DFT-PBE gives the neutral O self-interstitial in ordered Sn0.5Ge0.25Si0.25O2 [Cmm2, No. 35] (24-atom cell) a calculated widest DOS gap near the Fermi level EF of 1.729 eV and a calculated energy gap between occupied and unoccupied states of 1.729 eV.